Simulation summary

Compound  Symmetry  System  Functional  Remark  Result
Th2COTe(100) slab  Cccm, No. 66  another cut  r²SCAN+rVV10  may be polar  surface energy γ 1.61 J m⁻²
Pt2NiIn  P4/mmm, No. 123  -  r²SCAN  -  formation energy per atom -0.34 eV atom⁻¹
KSiNH4F14  P1, No. 1  -  r²SCAN  -  volume per atom 12.5 Å³ per atom
NdInSiO5  P21/c  no spin  r²SCAN  4f levels left out  calculated VBM–CBM gap 3.53 eV